First-principles data

Compound  Space group  Method  Maximum long-time d-shell magnetic moment in the paramagnetic phase [Bohr magnetons]  max. instantaneous d moment [Bohr magnetons]  Ratio of the quasiparticle effective mass to the band mass
ZrNi2Cd5  I4/mmm  PBEsol+DMFT  0.052  0.883  1.150